Q: What does MS2 give for a neutral Mo vacancy in A15 Mo3Si in Pm-3n (32-atom cell)?
A: The density of states within about 0.4 eV of the Fermi level is 0.497 states/eV per atom.

Task: estimate the PBE0@PBE result for the (311) surface of cubic SrF2 in Fm-3m (10.4 Å film).
Answer: calculated smallest direct gap 8.155 eV

Q: What does PET-MAD-S 1.6 (machine-learned potential) give for the neutral point defect V_Si (site 3 of 6) in ordered Ge0.25Si0.75 in R3m, rhombohedral (in the silicon-rich limit, using a cell of 32 atoms) (remark: doubtful: the cell, or its vacuum, may be too small for this result)?
A: The formation energy is 3.29 eV.

Q: What does PET-OMAD-S (machine-learned potential) give for a ZrWC2(11-20) slab in P-6m2, hexagonal (4.6 Å thin film)?
A: The surface energy is 2.68 J/m2.